TiWRuC (P6_3mc, No. 186) was studied in DFT (PBEsol), where its energy of formation equals -0.4 eV per atom.
AuPd2In (P-3m1) was studied in LAK (remark: doubtful: it includes the strain energy of another functional's geometry), where its energy of formation equals -0.2 eV per atom.
Al4P3N (R3m, No. 160) was studied in DFT (PBEsol), where its energy of formation equals -0.6 eV per atom.
A15 Zr3Au (Pm-3n) was studied in PET-OMAD-S (machine-learned potential), where its energy of formation equals -0.4 eV per atom.